First-principles data

clean ruthenium (10-10) surface, reaction [C5H14NSi]* + HfCl4 → Cl* + [C5H14NSi]HfCl3* at a full inhibitor layer of (dimethylamino)trimethylsilane (bound by SiMe3(NMe2) → SiC5H14N* + ½ H2; 2.2 per nm²), 0.92 nm² cell, gas at 10 Pa / transition-state theory on r2SCAN+rVV10 (remark: not checked against measurements; from a constrained structure, not a true saddle; its electronic state is in doubt; r2SCAN+rVV10's magnetism here may be an artefact; with estimated vibrations) / log10 of the attempt frequency for reaction from the adsorbed state in s⁻¹ at 250 °C: 13.1 / log10 of the rate constant from the adsorbed state in s⁻¹ at 250 °C: 8.0
bare TiN(100), reaction Ru(tmm)(CO)3 → Ru(tmm)(CO)2* + CO* (Ru(tmm)(CO)3 = tricarbonyl(trimethylenemethane)ruthenium) at a full inhibitor layer of methanesulfonic acid (bound by MeSO3H → CH3SO3* + ½ H2; 5.6 per nm²), 1.78 nm² cell, gas at 10 Pa / transition-state theory on r2SCAN+rVV10 (remark: not checked against measurements; a surface atom is drawn up, over an unknown barrier; from a constrained structure, not a true saddle; its electronic state is in doubt; with estimated vibrations) / log10 of the attempt frequency for reaction from the adsorbed state in s⁻¹ at 250 °C: 11.3 / log10 of the rate constant from the adsorbed state in s⁻¹ at 250 °C: -45.7
bare Mo(110), reaction Ru(cymene)(chd) → Ru(chd)* + cymene* (Ru(cymene)(chd) = (1,3-cyclohexadiene)(p-cymene)ruthenium), 1.12 nm² cell, gas at 10 Pa / transition-state theory on r2SCAN+rVV10 (remark: this method missed its lab check on sticking probabilities; a higher saddle may lie on the way; crowded by its periodic images; the adsorbed molecule has a nearly broken bond; with estimated vibrations) / log10 of the attempt frequency for reaction from the adsorbed state in s⁻¹ at 250 °C: 12.8 / log10 of the rate constant from the adsorbed state in s⁻¹ at 250 °C: -12.0
amorphous MoO$_{3}$ surface bearing 4.1 OH groups per square nanometer, a model of the native oxide on Mo metal, reaction C6H11* + H2O → C6H12O + H* at a full inhibitor layer of 3-hexyne (bound by hexyne + H* → C6H11*; 2.7 per nm²), 1.46 nm² cell, gas at 10 Pa / transition-state theory on r2SCAN+rVV10 (remark: this method missed its lab check on layers' densities and losses; a higher saddle may lie on the way; an unconfirmed saddle; one patch of a glass that a learned potential made; with estimated vibrations) / log10 of the attempt frequency for reaction from the adsorbed state in s⁻¹ at 250 °C: 13.2 / log10 of the rate constant from the adsorbed state in s⁻¹ at 250 °C: -4.7
wurtzite ZnO(0001) surface hydroxylated with 5.6 OH/nm² at bridging sites, reaction [C6H6N]* + MoO2Cl2 → Cl* + [C6H6N]MoO2Cl at a full inhibitor layer of aniline (bound by aniline + OH* → C6H6N* + H2O; 4.9 per nm²), 1.44 nm² cell, gas at 10 Pa / transition-state theory on r2SCAN+rVV10 (remark: not checked against measurements; from a constrained structure, not a true saddle; the polar slab has an unscreened field; the top is only an upper limit; the top may be a constrained point on the way into the layer; with estimated vibrations) / log10 of the attempt frequency for reaction from the adsorbed state in s⁻¹ at 400 °C: 11.1
clean tungsten (110) surface, reaction HfI4 → HfI3* + I* at a full inhibitor layer of (dimethylamino)trimethylsilane (bound by SiMe3(NMe2) → SiC5H14N* + ½ H2; 2.0 per nm²), 1.48 nm² cell, gas at 10 Pa / transition-state theory on r2SCAN+rVV10 (remark: not checked against measurements; from a constrained structure, not a true saddle; the inhibitors move aside, over an unknown barrier; the rate leaves out the wait in a deeper state, so may be far too fast; the top may be a constrained point on the way into the layer; with estimated vibrations) / log10 of the attempt frequency for reaction from the adsorbed state in s⁻¹ at 250 °C: 12.5 / log10 of the rate constant from the adsorbed state in s⁻¹ at 250 °C: 11.3
a-Al$_{2}$O$_{3}$ slab with 7.2 surface OH per nm², reaction O-H* + MoO2(acac)2 → O-MoO2(acac)* + Hacac (MoO2(acac)2 = bis(acetylacetonato)dioxomolybdenum) at a full inhibitor layer of aniline (bound by aniline + OH* → C6H6N* + H2O; 4.5 per nm²), less one molecule per cell,, 1.11 nm² cell, gas at 10 Pa / transition-state theory on r2SCAN+rVV10 (remark: not checked against measurements; a higher saddle may lie on the way; crowded by its periodic images; from a constrained structure, not a true saddle; one patch of a glass that a learned potential made; the slab has a lower form; the top may be a constrained point on the way into the layer; with estimated vibrations) / log10 of the attempt frequency for reaction from the adsorbed state in s⁻¹ at 250 °C: 10.3 / log10 of the rate constant from the adsorbed state in s⁻¹ at 250 °C: -23.2
clean cobalt (0001) surface, reaction CCTBA → Co2(CO)5(C6H10)* + CO* (CCTBA = dicobalt hexacarbonyl tert-butylacetylene), 1.47 nm² cell, gas at 10 Pa / transition-state theory on r2SCAN+rVV10 (remark: this method missed its lab check on sticking probabilities; from a constrained structure, not a true saddle; with estimated vibrations) / log10 of the attempt frequency for reaction from the adsorbed state in s⁻¹ at 250 °C: 13.0 / log10 of the rate constant from the adsorbed state in s⁻¹ at 250 °C: 9.7
amorphous SiO2 with 4.1 OH per nm², reaction Ru(tmm)(CO)3 → Ru(tmm)(CO)2* + CO (Ru(tmm)(CO)3 = tricarbonyl(trimethylenemethane)ruthenium) at a full inhibitor layer of octylphosphonic acid (bound by OctPO3H2 + OH* → PC8H18O3* + H2O; 4.1 per nm²), less one molecule per cell,, 1.45 nm² cell, gas at 10 Pa / transition-state theory on r2SCAN+rVV10 (remark: not checked against measurements; a higher saddle may lie on the way; from a constrained structure, not a true saddle; one patch of a glass that a learned potential made; the reference layer relaxed to a lower form; the slab has a lower form; with estimated vibrations) / log10 of the attempt frequency for reaction from the adsorbed state in s⁻¹ at 250 °C: 11.9 / log10 of the rate constant from the adsorbed state in s⁻¹ at 250 °C: -10.5
wurtzite CoO(0001) with 5.7 bridging OH per nm² (a model of native cobalt oxide), reaction MoO2Cl2 → MoO2Cl* + Cl* at a full inhibitor layer of acetylacetone (enol) (bound by Hacac + OH* → C5H7O2* + H2O; 2.8 per nm²), 1.40 nm² cell, gas at 10 Pa / transition-state theory on r2SCAN+rVV10 (remark: not checked against measurements; a lower path may exist; from a constrained structure, not a true saddle; its electronic state is in doubt; the top may be a constrained point on the way into the layer; with estimated vibrations) / log10 of the attempt frequency for reaction from the adsorbed state in s⁻¹ at 400 °C: 13.8 / log10 of the rate constant from the adsorbed state in s⁻¹ at 400 °C: -0.5
GaN(0001) fully covered by OH and H$_{2}$O in a 3:1 ratio, one per top Ga site, reaction MoF6 → MoF5* + F*, 1.05 nm² cell, gas at 10 Pa / transition-state theory on r2SCAN+rVV10 (remark: this method missed its lab check on sticking probabilities; includes a surface proton's move; other bonds change too; the polar slab has an unscreened field; the saddle may be that of another motion; the slab has a lower form; with estimated vibrations) / log10 of the attempt frequency for reaction from the adsorbed state in s⁻¹ at 250 °C: 13.8 / log10 of the rate constant from the adsorbed state in s⁻¹ at 250 °C: 1.3
amorphous Si3N4 with 4.3 NH2 and 4.3 NH per nm², carrying the product of N-H* + Ru(cymene)(chd) → N-Ru(cymene)(chd·H)*, reaction Ru(cymene)(chd·H)* + H2 → RuH(cymene)(chd·H)* + H* (with that H on an atom that held the fragment), 1.16 nm² cell, gas at 10 Pa / transition-state theory on r2SCAN+rVV10 (remark: not checked against measurements; a lower path may exist; its edge-sharing tetrahedra may be unusually reactive; one patch of a glass that a learned potential made; the reference surface relaxed to a lower form; the slab has a lower form; the surface rearranged as it relaxed; with estimated vibrations) / log10 of the attempt frequency for reaction from the adsorbed state in s⁻¹ at 250 °C: 11.5 / log10 of the rate constant from the adsorbed state in s⁻¹ at 250 °C: 2.1
a-WO$_{3}$ with 4.1 OH/nm² (W native oxide model), reaction MoCl5 → MoCl4* + Cl* at a full inhibitor layer of 3-hexyne (bound by hexyne + H* → C6H11*; 2.7 per nm²), less one molecule per cell,, 1.46 nm² cell, gas at 10 Pa / transition-state theory on r2SCAN+rVV10 (remark: not checked against measurements; one patch of a glass that a learned potential made; with estimated vibrations) / log10 of the attempt frequency for reaction from the adsorbed state in s⁻¹ at 400 °C: 13.2 / log10 of the rate constant from the adsorbed state in s⁻¹ at 400 °C: 6.4
hydroxylated monoclinic ZrO2(-111), with 4.5 bridging OH per nm², carrying the product of O-H* + Ru(PhEt)(Et-chd) → O-Ru(PhEt)(Et-chd·H)*, reaction Ru(PhEt)(Et-chd·H)* + H2 → Ru(Et-chd·H)(H2)* + PhEt (with further changes of bonds, with the co-reactant's H-H bond parted), 1.33 nm² cell, gas at 10 Pa / transition-state theory on r2SCAN+rVV10 (remark: not checked against measurements; a lower path may exist; an unconfirmed saddle; other bonds change too; the saddle may be that of another motion; with estimated vibrations) / log10 of the attempt frequency for reaction from the adsorbed state in s⁻¹ at 250 °C: 11.4 / log10 of the rate constant from the adsorbed state in s⁻¹ at 250 °C: -2.1
a-HfO$_{2}$ slab with 6.7 surface OH per nm², reaction HfCl4 → HfCl3* + Cl* at a full inhibitor layer of dichlorodimethylsilane (bound by SiMe2Cl2 + H* → SiC2H6Cl* + HCl; 3.3 per nm²), 1.19 nm² cell, gas at 10 Pa / transition-state theory on r2SCAN+rVV10 (remark: not checked against measurements; an unconfirmed saddle; one patch of a glass that a learned potential made; with estimated vibrations) / log10 of the attempt frequency for reaction from the adsorbed state in s⁻¹ at 250 °C: 12.7 / log10 of the rate constant from the adsorbed state in s⁻¹ at 250 °C: -5.8
pristine cubic TaN(100), distorted, reaction [C6H6N]* + Ta(NMe2)5 → NMe2* + [C6H6N]Ta(NMe2)4* (Ta(NMe2)5 = pentakis(dimethylamido)tantalum) at a full inhibitor layer of aniline (bound by aniline → C6H6N* + ½ H2; 3.9 per nm²), 1.54 nm² cell, gas at 10 Pa / transition-state theory on r2SCAN+rVV10 (remark: not checked against measurements; from a constrained structure, not a true saddle; its electronic state is in doubt; the ideal slab's distortion is peculiar to this cell; with estimated vibrations) / log10 of the attempt frequency for reaction from the adsorbed state in s⁻¹ at 250 °C: 10.2 / log10 of the rate constant from the adsorbed state in s⁻¹ at 250 °C: -63.3